Computed values

RPBE//rev-vdW-DF2 predicts that Mo(110) with adsorbed CH2NH (remark: the same calculation in rev-vdW-DF2 missed its lab check on binding energies) has a harmonic ΔG_ads at 200 °C, 10 Pa of -0.48 eV, a harmonic ΔG_ads at 300 °C, 10 Pa of -0.21 eV and a harmonic ΔG_ads at 400 °C, 10 Pa of 0.05 eV.